amorphous oxide with a metal composition of In:Ga:Zn = 3:1:2, O atom (bonded to 1 Ga and 3 Zn at 1.97 to 2.04 Å), defect-free, quenched sample 2 | HSE06 on r2SCAN geometries (remark: such values missed their lab check; a learned potential made the glass) | C_Q(¹⁷O): -2.21 MHz
β-phase Ga2O3 (C2/m) doped on Ga sites to Al/(Al + Ga) = 1.67 at.% (6.3×10²⁰ Al atoms/cm³), periodic array of neutral dopants, site beside 6 O, at the undoped r2SCAN lattice, site symmetry m, no spin-orbit coupling | r2SCAN (remark: not checked against measurements; another form is close in energy, and other methods may prefer it) | ratio of free-carrier concentration in the host bands to dopant concentration: 0.00
acidic Si–C hydrolysis (cluster: SiF3-CH3, model for: low-k SiCOH, etchant: aq. H3O⁺), 3 further explicit waters, etchant at 1 mol/L, associative path | LC-ωPBE-D3(BJ)/SMD//B3LYP-D4 (remark: this method missed its lab check; probably too high, as the hydronium must stay beside the bond) | ΔG(separated reactants → reactant complex) at 25 °C: 40.9 kJ mol⁻¹ | G_rel of the Si–O bond-forming, H-transfer transition state TS1 (25 °C, zero at separated reactants): 104.0 kJ mol⁻¹ | relative Gibbs energy of intermediate 1 (adduct, 25 °C, separated reactants = 0): 80.9 kJ mol⁻¹ | G_rel of the second TS (H transfer and Si–O bond formation, 25 °C, zero at the isolated reactants): 128.9 kJ mol⁻¹ | G_rel of intermediate 2 (adduct, 25 °C, reference: reactants at infinite separation): 103.2 kJ mol⁻¹ | G(INT3, adduct) − G(separated reactants) at 25 °C: 66.5 kJ mol⁻¹
a-InGaO (In:Ga = 2:1), Ga atom (bonded to 4 O; 2.37 Å from the defect) at interstitial H (charge -1; as a hydroxyl; nearest metals Ga at 2.4 Å, In at 2.4 Å, Ga at 2.4 Å, In at 2.7 Å and Ga at 2.7 Å) | HSE06 on r2SCAN geometries (remark: such values missed their lab check; a learned potential made the glass; the structure isn't a minimum in HSE06; metals trap two of the electrons, and in HSE06 such forms are almost never as stable as charge +1) | gallium-71 quadrupolar coupling C_Q: 24.1 MHz
a-InGaO (In:Ga = 1:1), O atom (bonded to 3 Ga; 2.66 Å from the defect) at an O vacancy holding one H (charge -1; as H on metal; the missing O was bonded to 2 In and 1 Ga; nearest metals In at 1.8 Å, In at 2.1 Å, Ga at 2.1 Å, In at 3.7 Å and Ga at 3.7 Å) | HSE06 on r2SCAN geometries (remark: such values missed their lab check; a learned potential made the glass; metals trap two of the electrons, and in HSE06 such forms are almost never as stable as charge +1) | C_Q(¹⁷O): 6.31 MHz
diamond cubic silicon in Fd-3m, defect pair of a substitutional gold impurity and an interstitial carbon atom, charge 0, spin 3/2, about Cs symmetry, nucleus: Au with 5 Si at 2.48 to 2.64 Å, part of the defect, 3.57 Å from the atom with the most spin | HSE06 (remark: transition-metal guests' couplings missed their lab check; a state with opposed spins is lower; the ground state is unsure; the orbital term is left out, and may be large) | principal component of the ¹⁹⁷Au HFC tensor with the smallest absolute value: -6.95 MHz | A(¹⁹⁷Au) principal value (second largest in magnitude): -9.10 MHz | largest-magnitude principal value of the ¹⁹⁷Au hyperfine tensor: -25.6 MHz | core-polarization part of the isotropic ¹⁹⁷Au hyperfine coupling: -1.34 MHz
dissociation of adsorbed CoH(PF3)4 into Co(PF3)4* and H* on Si-terminated CoSi2(111) | harmonic transition-state theory on r2SCAN+rVV10//rev-vdW-DF2 (remark: the same calculation in rev-vdW-DF2 missed its lab check on barriers) | log10 of the rate constant of the forward reaction in s⁻¹ at 200 °C: 4.2 | log10 of the rate constant of the forward reaction in s⁻¹ at 300 °C: 5.8 | log10 of the rate constant of the forward reaction in s⁻¹ at 400 °C: 6.9 | log10 of the reactive sticking probability at 300 °C: -6.9
a-InZnO (In:Zn = 1:3), Zn atom (neighbours O at 1.93, 1.95 and 2.00 Å; H at 1.69 Å; nearest metal Zn at 2.85 Å; 1.69 Å from the defect) at an O vacancy holding one H (charge +1; as H on metal; the missing O was bonded to 2 In and 2 Zn; nearest metals Zn at 1.8 Å, In at 2.2 Å, In at 2.4 Å, Zn at 2.6 Å and Zn at 3.0 Å) | HSE06 on r2SCAN geometries (remark: such values missed their lab check; a learned potential made the glass) | QCC C_Q for Zn-67: -18.1 MHz | quadrupole asymmetry parameter η: 0.21
Cu2O(100) with 5.6×10¹⁴ cm⁻² bridging OH (copper native oxide model), reaction O-H* + MoCl5 → O-MoCl4* + HCl at a full inhibitor layer of acetic acid (bound by AcOH + OH* → C2H3O2* + H2O; 5.6 per nm²), less one molecule per cell,, 1.43 nm² cell | r2SCAN+rVV10 (remark: not checked against measurements; an unconfirmed saddle) | apparent barrier (transition state vs. separated reactants): -0.69 eV | barrier height measured from the adsorbed state: 1.19 eV | transition-state destabilization by the inhibitor (positive if raised), inhibited minus uninhibited surface at their respective best sites: 1.55 eV
aluminum arsenide (AlAs) in F-43m, Be substituting for Al at the (110) antiphase boundary, after sliding sideways from the ideal structure, charge -1 | r2SCAN | shortest interatomic distance from Be at the site adjacent to the fault plane (closest site): 2.285 angstrom | shortest interatomic distance to Be at a site far from the fault: 2.299 angstrom
a shorted capacitor of polar (Pca21) HfO2 (111) between N-ended MoN(0001) electrodes, 6 cation planes thick, NiAs-type MoN strained to fit the film, abrupt single-domain model, polarization counted from cubic fluorite | PBEsol on r2SCAN+rVV10 geometries (remark: not checked against measurements; the electrode is strained by up to 5.9%; an electrode reconstructed) | out-of-plane electric field in the film (negative when opposite to the polarization): -1.3 MV/cm
F2 adsorbed on OH-terminated amorphous Al2O3 (7.2 OH nm⁻²), coverage 0.90 per nm², intact | r2SCAN+rVV10 (remark: one small patch, and a learned potential made the glass; the surface is metastable, as it has a lower form; at best metastable, as a reacted form is lower in r2SCAN+rVV10) | E_def,surf: 0.24 eV | distortion energy of the adsorbate, E_dist,ads: 0.70 eV | E_int between the deformed adsorbate and surface: -1.56 eV | E_ads,nl (nonlocal dispersion part of the adsorption energy): -0.08 eV | ΔZPE_ads: 0.03 eV | highest harmonic wavenumber of the adsorbate: 531 cm^-1
thermal ALD of NiSi2 on Si-terminated NiSi2(111) using Ni(allyl)Cp followed by Si2H6, doses: 10 Pa for 2 s then 100 Pa for 10 s, with 5 s purges | a mean-field microkinetic model on r2SCAN+rVV10//rev-vdW-DF2 (worse than guessing on published processes) (remark: this model missed its lab check; growth from the precursor alone may be false; the model has no sink for the precursor's carbon, so any that stays limits growth; self-limited growth) | net Ni deposition per ALD cycle at 300 °C: 7.4 atoms/nm² | net Si deposition per ALD cycle at 300 °C: 15 atoms/nm² | net Ni deposition per ALD cycle at 400 °C: 7.8 atoms/nm² | net Si deposition per ALD cycle at 400 °C: 16 atoms/nm²
the gas-phase reaction HfCp(NMe2)3 + HF → HfCpF(NMe2)2 + HNMe2 | PBE0-D3(BJ) | transition-state imaginary wavenumber (magnitude): 211 cm^-1 | r‡(F···H), breaking: 1.130 angstrom | r‡(Hf···N), breaking: 2.195 angstrom | d(N-H) of the forming bond in the transition state: 1.281 angstrom | d(Hf-F) of the forming bond in the transition state: 2.992 angstrom
AlMe2Cl on clean GaAs(110), coverage 0.74 per nm², intact | rev-vdW-DF2//r2SCAN+rVV10 (remark: the same calculation in r2SCAN+rVV10 missed its lab check) | adsorption energy relative to half a free dimethylaluminium chloride molecule, [AlMe2Cl]2: -0.71 eV
N_O in amorphous In-Ga-Zn-O (In:Ga:Zn = 1:1:2), at an O site originally bonded to Ga at 1.79 Å, Ga at 1.85 Å, Zn at 1.94 Å | HSE06 (remark: a learned potential made the glass; not checked against measurements, and a related check on crystals missed; a single hole may be bound too weakly; one site in one model) | correlation energy U: -0.47 eV